Computed values

formula & space group & method & DOS at the Fermi level [per eV per atom] \\
\hline
Sc$_{4}$P$_{3}$S & Pm$\bar{3}$m & r2SCAN meta-GGA & 0.22 \\
Y3Rh9Sn3P2 & P-62m & r2SCAN meta-GGA & 0.40 \\
Zr6CuO & P-1 & r2SCAN meta-GGA & 0.77 \\
Hf4Pt3Au & Pm & r2SCAN meta-GGA & 0.50 \\